DFT results

hydroxylated α-Al2O3(0001) slab carrying 15.3 bridging OH groups per square nanometer of surface, Ga atom (bonded to 3 C, and to O of the surface) of intact adsorbed GaMe3, surface coverage 0.73 nm⁻²
functional: HSE06 ΔSCF on r2SCAN+rVV10 geometries
remark: its lab check passed, but had no case like this; its calibration, in a metal, may not carry over
core-level Ga 2p3/2 binding energy (from the vacuum level of the adsorbate-free surface, calibrated to one measured line): 1120.93 eV

α-cristobalite SiO2(101) with 4.9 single Si-OH groups per nm², reaction O-Sn(NMe2)3* + H → O-Sn(NMe2)2(NMeCH2)* + H2 (hydrogen abstraction by a radical; following O-H* + Sn(NMe2)4 → O-Sn(NMe2)3* + HNMe2; the grafted Sn is bonded to one O of the surface), cell cross-section 1.63 nm² parallel to the surface
functional: RPBE//r2SCAN+rVV10
remark: not checked against measurements; no saddle was found
overall barrier (largest rise from any state to a later one, desorption included): 0.00 eV

glassy In2O3, O atom (bonded to 3 In; 2.47 Å from the defect) at an O vacancy (charge 0; the missing O was bonded to 4 In; nearest metals In at 1.6 Å, In at 1.8 Å, In at 2.2 Å, In at 2.5 Å and In at 3.6 Å)
functional: LAK on r2SCAN geometries
remark: such values missed their lab check; a learned potential made the glass
quadrupole coupling C_Q of ¹⁷O: 5.58 MHz

CoSi (P213), off-center Cl on Co's site
functional: LAK + defect scattering theory
remark: not checked against measurements; only the initial slope, as a whole at.% may add far less; may not be converged with the cell's size
residual resistivity in the dilute limit: 3070 μΩ cm per at.%

wurtzite GaN (P63mc), vacancy of Ga next to interstitial H, net spin 2 μB at charge 0 and 1 μB at charge -1
functional: DFT-r2SCAN
remark: the spin is unsure; such values missed their lab check
relaxation energy (charge 0, from the geometry of charge -1): 0.35 eV
Huang Rhys factor (charge 0, from the geometry of charge -1): 10
effective phonon energy (charge 0, along the 0/-1 configuration coordinate): 24 meV
relaxation energy (charge -1, from the geometry of charge 0): 0.36 eV
Huang Rhys factor (charge -1, from the geometry of charge 0): 8.2
effective phonon energy (charge -1, along the 0/-1 configuration coordinate): 33 meV

magnesium-doped InAs (F-43m) with a dopant concentration of 5.6×10²⁰ atoms/cm³ (3.12% of the indium replaced), without spin-orbit coupling, r2SCAN+rVV10 cell size and shape kept as before doping, periodically spaced neutral dopants
functional: TASK on r2SCAN geometries
remark: the same calculation in HSE06 missed its lab check
rise of the absorption edge: 0.444 eV
optical effective mass of the holes: 0.476 m_e
unscreened plasma energy: 1.27 eV

transition state of the gas-phase abstraction Rh(C2H4)2(acac) + H → Rh(CH3C(O)CHC(CH2)O)(C2H4)2 + H2, doublet path; acac: acetylacetonate
functional: ωB97X-D3(BJ)
C-H distance (breaking bond): 1.32 Å
C-H Mayer bond order (breaking bond): 0.51
H-H distance (forming bond): 0.96 Å
H-H Mayer bond order (forming bond): 0.48

freestanding (100)-oriented tetragonal ZrO2 (P42/nmc) thin film with a thickness of 8 cation layers, indexed in a 3.6 × 3.6 × 5.2 Å basis, double-sided HF adsorption, 3 per side per 37 Å² cell
functional: r2SCAN+rVV10
remark: the same calculation in HSE06 missed its lab check; it may have no barrier to the lower form; sensitive to the arrangement of H; only metastable; the k-mesh can miss a band edge
ionisation energy (from the bulk band edge, face with the higher vacuum level): 7.86 eV
ionisation energy (from the bulk band edge, face with the lower vacuum level): 7.52 eV

amorphous indium-zinc oxide (1:3 In:Zn), O atom (bonded to 4 Zn at 1.96 to 2.18 Å), melt-quench model no. 4, without defects
functional: r2SCAN with semicore states
remark: such values missed their lab check; a learned potential made the glass
quadrupole coupling C_Q of ¹⁷O: 2.92 MHz

glassy Ga2O3, O atom (bonded to 3 Ga; 2.42 Å from the defect) (the higher in shift of 2 such) at an O vacancy holding one H (charge -1; as H on metal; the missing O was bonded to 3 Ga; nearest metals Ga at 1.3 Å, Ga at 1.8 Å, Ga at 2.5 Å, Ga at 3.0 Å and Ga at 3.1 Å)
functional: DFT-r2SCAN
remark: not checked against measurements; a learned potential made the glass; metals trap two of the electrons, and in HSE06 such forms are almost never as stable as charge +1; without the cell's charged background, about 0.2 eV higher per unit of positive charge; with the core hole its sign may differ
initial-state O 1s binding-energy shift (relative to its element's mean in the defect-free film): 0.47 eV
initial-state O 1s binding-energy shift (relative to the same atom without the defect): 0.51 eV

Σ = 3 (552)_1/(112)_2 asymmetrical [1-10] tilt boundary in b.c.c. tantalum
functional: PBEsol + Landauer transport
remark: the same calculation in r2SCAN missed its lab check; may depend on the cell's size
specific resistance: 1.08 fΩ m²
mean electron reflection probability (incident from the (552) grain): 65.5 %
mean electron reflection probability (incident from the (112) grain): 65.8 %
Landauer conductance per area: 0.6069 ×10¹⁵ S/m²

aqueous cleavage of the Si-H bond of SiH-H on an edge of a ten-atom cage cut from silicon and capped with H, as on a (100) face (a cluster model of silicon) by HF, 3 extra explicit H2O, [etchant] = 1 M, associative pathway
functional: r2SCAN-D4/SMD//B3LYP-D4
remark: this method missed its lab check; the change with temperature is unreliable
log10 of the Eyring rate per bond in s⁻¹ (80 °C, 1 mol/L of etchant): 0.3

amorphous In-Ga-Zn oxide (In:Ga:Zn = 5:1:3), O atom (bonded to 3 In and 1 Zn at 1.90 to 2.29 Å), defect-free, quenched sample 2
functional: HSE06 on r2SCAN geometries
remark: such values missed their lab check; a learned potential made the glass; the sign means little, as η is near 1
quadrupole coupling C_Q of ¹⁷O: 2.30 MHz

decomposition of adsorbed COOH to adsorbed CO and adsorbed OH on the Mo(321) surface
functional: harmonic transition-state theory on optB88-vdW//rev-vdW-DF2
remark: the same calculation in rev-vdW-DF2 missed its lab check on barriers
log10 of the forward rate constant in s⁻¹ (200 °C): 8.6
log10 of the forward rate constant in s⁻¹ (300 °C): 9.4
log10 of the forward rate constant in s⁻¹ (400 °C): 9.9
log10 of the backward rate constant in s⁻¹ (300 °C, per site at unit coverages): -6.4

gaseous BBr3(NCMe), name: (acetonitrile)tribromoboron
functional: B2GP-PLYP-D3(BJ)//ωB97X-D3(BJ)
remark: not checked against measurements
vertical ionization energy: 9.09 eV
adiabatic ionization energy: 8.79 eV
vertical electron affinity: 0.10 eV
adiabatic electron affinity: 1.41 eV
anion vertical detachment energy: 3.04 eV

tetragonal Ta5Si3
functional: r2SCAN+rVV10//rev-vdW-DF2
remark: not checked against measurements
harmonic free energy of formation at 200 °C: -0.655 eV/atom
harmonic free energy of formation at 300 °C: -0.650 eV/atom
harmonic free energy of formation at 400 °C: -0.645 eV/atom